DFT results

a-GaZnO (Ga:Zn = 1:5), Zn atom (bonded to 4 O; 3.92 Å from the defect) at an O vacancy (charge +2; the missing O was bonded to 4 Zn; nearest metals Zn at 1.9 Å, Zn at 2.0 Å, Zn at 2.3 Å, Zn at 2.4 Å and Ga at 2.9 Å); HSE06 on r2SCAN geometries (remark: such values missed their lab check; a learned potential made the glass; the sign means little, as η is near 1); C_Q(⁶⁷Zn) -14.0 MHz
polar orthorhombic ZrO2 (S.G. 29, Pca21), 1.56% O site vacancies, uncompensated, film normal (111), 0% biaxial strain, Zr32O63 supercell, collective polarization reversal by polar-spacer layer role swap; HSE06 on r2SCAN+rVV10 geometries; calculated bandgap energy (at the transition state) 2.25 eV
hydroxylated bixbyite-type In2O3(111) (3.4 bridging OH nm⁻²), band of the rock of CH3 bonded to Si (mixed with the antisymmetric Si-C stretch of CH3 bonded to Si; the 3rd highest in wavenumber of 3 such; 2 modes per cell) at the reacting site after the step O-H* + SiMe3(NMe2) → O-SiMe3* + HNMe2, A_cell = 1.8 nm²; rev-vdW-DF2 (remark: not checked against measurements; the product may have lower forms); infrared intensity I_⊥ (per cell, field perpendicular to the surface plane) 0.6 km/mol
monoclinic hafnium oxide, substitutional scandium impurity at the hafnium site paired with copper at an interstitial site (Sc_Hf–Cu_i), charge -1, spin 1/2, about C1 symmetry, nucleus: Hf with 7 O at 2.08 to 2.26 Å and 1 Cu at 2.68 Å, 2.68 Å from the atom with the most spin; DD-PBE0 on HSE06 geometries (remark: this charge is never the stable one); site spin magnetisation (Voronoi-cell integration) 0.102 electrons
clean Ni(111), ordered monolayer of the carboxylic acid C9H18O2 (R-COOH → RCOO* + ½ H2, R = octyl), molecular coverage 5.5 nm⁻², 2 per periodic cell; r2SCAN+rVV10 on rev-vdW-DF2 geometries (remark: this kind of calculation missed its lab check; such changes were mostly too negative); work function shift ΔΦ on coating -1.40 eV
amorphous In-Zn oxide (In:Zn = 1:1), O atom (bonded to 3 In at 2.11 to 2.13 Å), defect-free, quenched sample 5; LAK on r2SCAN geometries (remark: such values missed their lab check; a learned potential made the glass); ¹⁷O NMR quadrupolar coupling parameter C_Q 3.26 MHz
sapphire (alumina), copper at an interstitial site (Cu_i), net magnetization 1 μB (q = 0), 0 μB (q = -1), metastable geometry for q = -1; HISS (remark: one charge is never the lowest (negative U); such values missed their lab check); vertical defect-to-conduction-band transition energy, initial charge -1 2.98 eV; vertical optical emission energy, defect to valence band, charge -1 before capture 6.47 eV
the intermediate in the aqueous oxidation of the Si-Si bond of SiH(SiH3)(OH)-SiH3 (a cluster model of silicon) by peracetic acid with HF, 3 further explicit waters, etchant at 1 mol/L, its parts already together, multistep oxidation; at this point: adduct; ωB97M-V/SMD//B3LYP-D4; Wiberg bond order between the central Si and the leaving Si 0.96; IAO partial charge of the central Si 0.66 e; partial charge on the leaving silicon from intrinsic atomic orbital analysis 0.37 e
a-InGaO (In:Ga = 1:1), O atom (bonded to 1 In and 2 Ga at 1.85 to 2.18 Å), defect-free, melt-quenched sample 7; r2SCAN with semicore states (remark: such values missed their lab check; a learned potential made the glass; the sign means little, as η is near 1); ¹⁷O NMR quadrupolar coupling parameter C_Q 2.54 MHz
Si(110) with H termination away from the reaction site, reaction GeCl4(g) → GeCl3* + Cl* (dissociative adsorption) at two top atoms that face each other across a trough (bare Si and bare Si), lateral cell area of 1.25 nm²; transition-state theory on HSE06-D3(BJ)//r2SCAN+rVV10 (remark: r2SCAN+rVV10 missed its lab check on barriers); log10 of the rate constant in s⁻¹ from the adsorbed state at 1000 °C 12.5
N2H4* → 2 NH2* on acac-precovered Mo(110) (2.3 acac/nm²), 1.75 nm² cell, acac: acetylacetonate; harmonic transition-state theory on optB88-vdW//rev-vdW-DF2 (remark: the same calculation in rev-vdW-DF2 missed its lab check on clean surfaces' barriers; the layer rearranges into a lower form than its reference; the layer has a lower arrangement that the search missed); common logarithm of the rate constant of the back reaction in s⁻¹ per site, at 300 °C and unit coverages -10.4
diffusion of the pair of substitutional Mn and a vacancy on Al sites in bulk CsCl-type RhAl; GGA-PBEsol (remark: not checked against measurements); migration energy 2.79 eV